Simulation summary

DFT-HSE06 gives the F-F pair (F$_\text{N}$–F$_\text{N}$) in hexagonal GaN (charge +1, spin 1/2, about C1 symmetry, nucleus: Ga with 1 F at 1.88 Å, 2 N at 1.92 to 1.93 Å and 1 Ga at 2.51 Å, 3.19 Å from the atom with the most spin) (remark: this charge is never the stable one; the isotropic part lacks core polarization) a smallest-magnitude principal value of the ⁶⁹Ga hyperfine tensor of 1039 MHz, a gallium-69 hyperfine parameter along the principal axis of second-strongest coupling of 1044 MHz and a largest-magnitude principal value of the ⁶⁹Ga hyperfine tensor of 1182 MHz. DFT-HSE06 predicts that Al on Ga's site next to Fe on Ga's site in β-Ga2O3 in C2/m (charge 0, spin 5/2, on the Ga site with 6 O at a mean 2.00 Å and the Ga site with 6 O at a mean 2.00 Å, about C1 symmetry, nucleus: Ga with 4 O at 1.83 to 1.86 Å, 3.3 Å from the atom with the most spin) (remark: the isotropic part lacks core polarization) has a smallest-magnitude principal value of the ⁶⁹Ga hyperfine tensor of 3.93 MHz, a gallium-69 hyperfine parameter along the principal axis of second-strongest coupling of 4.54 MHz and a largest-magnitude principal value of the ⁶⁹Ga hyperfine tensor of 6.46 MHz.